Computed values

hexagonal Pd2Ge (P-62m); HSE06 (remark: without LO-TO splitting); highest phonon wavenumber at q = 0 (without LO–TO splitting): 240 cm⁻¹
In3Al4P4As3 (R3m), at 3 GPa; PBEsol; calculated Eg^dir: 1.068 eV